Computed values

RPBE ΔSCF on r2SCAN+rVV10 geometries run on pristine W(110), surface W atom (bonded to H and 10 W, and to C of the adsorbate; level with the adsorbate-free surface's top heavy atom; one of 3 alike) beside reacted GaMe3 (split into CH3Ga (on W) and 2 × CH3 (on W)), surface coverage 0.88 nm⁻² (remark: its lab check passed, but had no case like this; other products may be lower) finished: core-level W 4f7/2 binding energy (from the Fermi level, calibrated to one measured line) = 31.25 eV, core-level W 4f7/2 binding-energy shift (relative to the substrate's own line) = -0.14 eV